First-principles data

| Formula | Space group | System | Theory | Remark | Result |
|---|---|---|---|---|---|
| amorphous indium-zinc oxide (5:1 In:Zn) | - | O atom (of a hydroxyl; neighbours In at 2.11 Å (which has 6 O), In at 2.25 Å (5 O), In at 2.26 Å (6 O); H at 0.982 Å; 0.98 Å from the defect) at interstitial H (charge -1; as a hydroxyl; nearest metals Zn at 2.2 Å, In at 2.3 Å, In at 2.6 Å, In at 2.8 Å and In at 3.4 Å) | HSE06 ΔSCF on r2SCAN geometries | a learned potential made the glass; it may ionize in a larger cell; metals trap two of the electrons, and in HSE06 such forms are almost never as stable as charge +1; without the cell's charged background, about 0.2 eV higher per unit of positive charge | ΔE_B(O 1s) with respect to the pristine-film O average 1.38 eV |
| amorphous In-Ga-Zn oxide (In:Ga:Zn = 2:1:3) | - | O atom (bonded to 2 In and 2 Zn; 3.30 Å from the defect) at interstitial H (charge +1; as a hydroxyl; nearest metals Ga at 2.5 Å, In at 2.5 Å, Ga at 2.8 Å, Zn at 2.9 Å and In at 2.9 Å) | DFT (r2SCAN) | such values missed their lab check; a learned potential made the glass | ¹⁷O QCC (C_Q) -2.68 MHz; quadrupole asymmetry parameter η 0.21 |
| an O vacancy with added N near the interface of amorphous ZrO2 on amorphous Al2O3 | - | 0.1 Å into the amorphous Al2O3 from interface 1 | hybrid DFT (HSE06) | one site in one model; the defect moves or rebonds away from this site; its depth differs with its charge | total spin magnetization in charge state +2 1 μB; shortest interatomic distance from the N atom to a bonded neighbour, O, charge state +2 1.390 Å; IAO partial charge on N (charge state +2) -0.32 e; largest local magnetic moment by Hirshfeld analysis, on N, charge state +2 0.71 μB |
| amorphous In-Ga-Zn oxide (In:Ga:Zn = 1:3:6) | - | Zn atom (bonded to 5 O; 3.71 Å from the defect) at interstitial H (charge -1; as H on metal; nearest metals In at 1.8 Å, Zn at 1.9 Å, Zn at 2.5 Å, Zn at 3.0 Å and Zn at 3.0 Å) | DFT (r2SCAN) | such values missed their lab check; a learned potential made the glass; usually not the lowest form at this charge | nuclear quadrupole coupling constant C_Q of ⁶⁷Zn 9.5 MHz; quadrupole asymmetry parameter η 0.84 |
| a-SiCN:H (21 at.% H, Si46N32C26H28) | - | reaction Si-C + H2 → Si-H + H-C of one molecule with one Si-C bond, at one 1.9 Å Si–C bond selected for a low-energy product, attacked Si coordinated by 2 N and 2 C, leaving C by 3 Si at 110° and 117° to that bond | r2SCAN+rVV10 | the glass is a bond-switching model; this glass's gap and easiest reactions may be those of defects | calculated E_g(Γ) before the molecule arrives 1.75 eV; calculated cell bandgap at the Γ point with the molecule adjacent, prior to reaction 1.68 eV; calculated electronic gap of the cell at k = 0 in the transition state (TS) 1.72 eV; calculated E_g (supercell, Γ, product state) 3.16 eV |
| sublimation Ti2(iPr-amd)2Cl6(s) → Ti2(iPr-amd)2Cl6(g) | - | P21/c molecular crystal with 2 formula units in the primitive unit cell | rev-vdW-DF2 | this method missed its lab check on differences between like compounds | zero-point energy change on sublimation -2.1 kJ/mol |
| association complex formed by PtCl2(CO)2 and In(CH3)3 in the gas phase before they exchange ligands to yield Pt(CH3)Cl(CO)2 and In(CH3)2Cl | - | spin-zero state | PBE0-D3(BJ)//ωB97X-D3(BJ) | not checked against measurements | H − H(separated reactants) at 298 K -31.4 kJ/mol |
| beta-gallia | - | iridium replacing gallium (Ir_Ga), neutral defects on octahedrally coordinated Ga sites at 1×10²⁰ cm⁻³ | r2SCAN + T-matrix and Boltzmann transport | this method missed its lab check; the longest shear waves are probably too slow | average phonon-defect scattering rate at 1 THz due to the mass difference only 0.30 ns⁻¹ |
| cluster of 3 Ta atoms on a MoTe2 monolayer | - | - | r2SCAN+rVV10 | this method missed its lab check; reactions weren't searched for, so a lower one may exist | relative energy of the surface-bond-cleaving geometry versus the lowest-lying intact geometry -6.47 eV |
| orthorhombic hafnium disilicide (HfSi2) | Cmcm | C49, cell axes c < a < b, shear loading in the (100)[001] system with the other stress components held at zero | RPBE | - | shear component of the Cauchy stress at an imposed shear strain of 1.4% 1.62 GPa; shear component of the Cauchy stress at an imposed shear strain of 3.5% 4.00 GPa; shear component of the Cauchy stress at an imposed shear strain of 7% 7.74 GPa; shear component of the Cauchy stress at an imposed shear strain of 10.5% 11.0 GPa |
| zinc blende AlN co-doped with 12.5% B and 12.5% La on the cation sites | - | zero pressure, one Al36B6La6N48 SQS | DFT (r2SCAN) | not checked against measurements | cell length a 4.458 Å |
| uncoated GaN(10-10) substrate | - | ordered monolayer of the thiol C11H25NS (R-SH → RS* + H*, R = 11-aminoundecyl, H* on a surface anion), molecular coverage 2.43 nm⁻², 2 per periodic cell | rev-vdW-DF2 | this kind of calculation missed its lab check; such changes were mostly too negative | coating-induced work function change Δφ from the vacuum level shift under flat-band conditions -0.68 eV |
| amorphous Ga-Zn oxide (Ga:Zn = 1:1) | - | Ga atom (bonded to 4 O; 3.97 Å from the defect) at interstitial H (charge -1; as a hydroxyl; nearest metals Zn at 2.2 Å, Ga at 2.5 Å, Zn at 2.5 Å, Zn at 2.7 Å and Ga at 3.0 Å) | LAK on r2SCAN geometries | such values missed their lab check; a learned potential made the glass; metals trap two of the electrons; the sign means little, as η is near 1 | C_Q(⁷¹Ga) -16.6 MHz |
| zinc telluride (ZnTe) | - | tin replacing zinc (Sn_Zn), net magnetization 0 μB (q = +2), 1 μB (q = +1) | HISS + one-dimensional multiphonon theory with HSE06 coupling | other routes probably dominate; depends on where the coupling is taken; such values missed their lab check badly, and real capture can be far faster | direct NMP hole capture cross section, 300 K, charge state +1 4.6e-23 cm² |
| Si-N bond scission by aqueous NH3 in Si(OH)3-NH2 (a model cluster for Si3N4) | - | 3 additional explicit H₂O, etchant at 1 mol L⁻¹, associative reaction path | ωB97M-V/C-PCM//B3LYP-D4 | this method missed its lab check; the change with temperature is unreliable; ωB97M-V's Si-N barriers are far below those from measured etch rates | base-10 logarithm of the per-bond Eyring rate in s⁻¹ at 80 °C and an etchant concentration of 1 mol L⁻¹ 2.5 |
| gaseous MoF5(NiPr2) | - | name: (diisopropylamido)pentafluoromolybdenum | ωB97M-V//ωB97X-D3(BJ) | the ion is at best metastable | ΔE_relax (cation, neutral geometry → cation geometry) -0.88 eV |
| bare anatase TiO2(001) | - | etch step CF4(g) → CF3 (on 1 O and 1 Ti) + F (on 1 Ti), with the surface's Ti-O parted (CF4 breaking its C-F bond), 1.28 nm² cell | RPBE//r2SCAN+rVV10 | not checked against measurements; the surface is metastable, as it has a lower form | E_ads before reaction (negative = bound) 0.27 eV; reaction energy relative to the separated reactants -1.79 eV |
| monoclinic indium gallium zinc oxide (InGaZnO4) | P2/m | interstitial fluorine atom next to an interstitial fluorine atom (F_i–F_i), ordered cation arrangement, net magnetization 1 μB (q = -1), 0 μB (q = -2), local-minimum rather than ground-state structure for q = -2 | DD-r2SCAN | one charge is never the lowest (negative U); such values missed their lab check | photoluminescence linewidth at 0 K for recombination of a valence-band hole with the defect in charge state -2 0.47 eV |
| reaction Ni(tmeda)Cl2* + Al* → Ni(tmeda)Cl* + AlCl* on Al-terminated Ni2Al3(10-11) | - | tmeda: tetramethylethylenediamine | rev-vdW-DF2 | this method missed its lab check; the barrier may be too low, as DFT didn't follow the whole path | reaction barrier referenced to the separately adsorbed reactants 0.53 eV |
| atomic H adsorbed on Si-terminated Mo3Si(110) precovered with 14.8 N per nm² | - | 1.35 nm² cell | rev-vdW-DF2 | the surface itself rearranges; the layer rearranges into a lower form than its reference; the layer has a lower arrangement that the search missed; may include a further rebuilding of the surface | total net Bader charge summed over the adsorbate atoms -0.64 e; wavenumber of the stiffest harmonic adsorbate mode 2156 1/cm |
| (2×1) Si0.5Ge0.5(100) with one hydrogen atom chemisorbed on each atom of the surface dimers | - | etch step (*Ge)(*Si)Si(OH)2 + H2O(g) + H2O(g) → (*Ge)Si(OH)3 + *SiH + H2O(g) (H2O breaking the Si-Si back bond, with a second H2O as the proton's relay; once the site has reacted with 1 H2O), the Si atom with initial neighbours O 1.64 Å, O 1.65 Å, Si 2.36 Å, Ge 2.41 Å, cleaving its 2.36 Å bond, 1.22 nm² slab cell | HSE06-D3(BJ)//r2SCAN+rVV10 | its k-points omit Γ, so the gap may be too wide; one random arrangement of the alloy | calculated band gap of the thin slab before the reaction step, including surface states 2.10 eV; HOMO level of the slab before the etch step (E_vac = 0) -5.18 eV; vacuum-referenced lowest unoccupied eigenvalue of the slab prior to the step -3.08 eV |
| Ce(C6H5O7)(OH)(H2O)4⁻ (aq) | - | dodecahedral, doublet, ligand bound by 1 alcohol OH and 2 carboxyl O, protonated at coordinated alcohol O; ligand, in any protonation state: citrate | ωB97M-V/SMD//B3LYP-D4 with 12 explicit outer waters | - | net intrinsic atomic orbital charge of the outer-sphere water molecules -0.35 e |
| iodine-doped In2O3 (Ia-3) containing 4.8×10²⁰ cm⁻³ of substitutional I_O (1.04% of that sublattice) | - | without spin-orbit coupling, periodic arrangement of neutral dopant atoms, undoped bulk r2SCAN cell dimensions | DFT (r2SCAN) | not checked against measurements | VBM shift upon doping, with host-core alignment -0.018 eV; Bloch character retained by the valence band edge 94 %; percentage contribution of iodine to the valence band maximum (VBM) 1.9 %; shift of the conduction band minimum on doping, referenced to the host atomic cores 0.008 eV; remaining spectral weight at the bottom of the conduction band 98 %; I character of the CBM 0.7 % |
| Al4Sb3As | P-43m, no. 215 | bromine at the arsenic position, alloy with an ordered atomic arrangement | r2SCAN+rVV10 | - | net atomic charge of Br from Bader analysis, defect charge state +2 -0.85 e; net atomic charge of Br from Bader analysis, defect charge state +1 -0.87 e |
| isolated neutral La–Re atom pair | - | lowest electronic state found, head-on collision, vs. center-of-mass energy | scalar-relativistic MP2 | not checked against measurements; lacks spin-orbit coupling, which matters here | classical turning point at 100 eV 1.234 Å |
| adsorbate-free Si(111)-2×2 surface with adatoms | - | band of the antisymmetric Ge-H stretch of GeH3 bonded to Si (4 modes per cell) at the reacting site after the step Ge2H6(g) → GeH3* + GeH3* (at an adatom and the nearest rest atom (bare Si and bare Si)), cell area 1.5 nm² | rev-vdW-DF2 | the product may have lower forms | average bond length for the stretching mode 1.543 Å |
| substitutional Si on the C site near the SiO2/4H-SiC(1-100) interface | - | in 4H-SiC, 0.7 Å from interface 1, site coordinated by 4 Si | HISS | one site in one model; includes a wider rearrangement of the stack; a charge may be bound only by the small cell; the same calculation in HSE06 missed its lab check | effective correlation energy U_eff at charge state +1 -0.02 eV |
| YMg2Cu9 | P63/mmc | r2SCAN structure | r2SCAN + Boltzmann transport with a constant mean free path | not checked against measurements | transverse orbital magnetoresistance Δρ/ρ at Bλ = 100 T nm (averaged over three axes) 11 %; transverse orbital magnetoresistance Δρ/ρ at Bλ = 1000 T nm (averaged over three axes) 180 %; longitudinal orbital magnetoresistance Δρ/ρ at Bℓ = 100 T nm, averaged over three axes 5.3 %; longitudinal orbital magnetoresistance Δρ/ρ at Bℓ = 1000 T nm, averaged over three axes 58 % |
| alpha-aluminium oxide | - | carbon replacing oxygen next to gallium replacing aluminum (C_O–Ga_Al), charge +1, spin 1/2, about C1 symmetry, nucleus: C with 1 O at 1.52 Å, 2 Al at 1.94 to 2.04 Å and 1 Ga at 2.01 Å, part of the defect and with the most spin | hybrid DFT (HSE06) | this charge is never the stable one | ¹³C Fermi contact term a 62.8 MHz; anisotropic ¹³C HFC A_aniso (A∥ = A_iso + 2A_aniso) 68.4 MHz; spin density integrated over the atom's Voronoi cell 0.664 electrons; atomic s spin population ρ_s (PAW sphere) 0.022 electrons; atomic p spin population ρ_p (PAW sphere) 0.366 electrons |
| polar orthorhombic (Pca21) ZrO2 with Si on 3.12% of the cation sites and Ti on 3.12% of the cation sites | - | stress-free, one quasi-random Zr30SiTiO64 cell, uniform polarization reversal with the polar and spacer layers swapping roles | DFT (LDA) | not checked against measurements; the polar phase is strongly distorted | barrier height for polarization switching 0.8 meV per formula unit; energy difference between the reversed and initial states at fixed dopant positions -0.6 meV per formula unit; half the switched polarization along c 39.2 μC/cm² |
| bare Ir(111) | - | band of the bend of CH bonded to two C and Ir (mixed with the skeletal bend at CH bonded to two C and Ir; the 6th highest in wavenumber of 6 such; one mode per cell) at the reacting site after the step Pt(MeCp)Me3 → Pt(MeCp)Me2* + Me*, 1.0 nm² cell | rev-vdW-DF2 | not checked against measurements; other bonds also changed, which the equation doesn't show; the product may have lower forms | absolute IR intensity A per cell (E-field perpendicular to the surface) 1.6 km/mol |
| *MoCl4 → *MoCl3 + *Cl on Mo5Si3(110) (Si-terminated) | - | - | harmonic transition-state theory on rev-vdW-DF2 | this method missed its lab check on barriers; a bond is so stretched that an adsorbate may be little more than its pieces; the path may not begin at the reactant's pose; it probably has a faster way to split | log10 k_f(200 °C) in s⁻¹ 12.4; log10 k_f(300 °C) in s⁻¹ 12.5; log10 k_f(400 °C) in s⁻¹ 12.5 |